Simulation summary

- triclinic Pt4Cu5Ge [P-1]: r2SCAN ħω_p 5.30 eV, √⟨v_F²⟩ 7.15 ×10⁵ m/s, interconnect figure of merit ρλ 13.2 ×10⁻¹⁶ Ω m², minimum plasma energy ħω_p 4.40 eV, maximum plasma energy ħω_p 6.45 eV, ρλ product along the best axis 9.16 ×10⁻¹⁶ Ω m²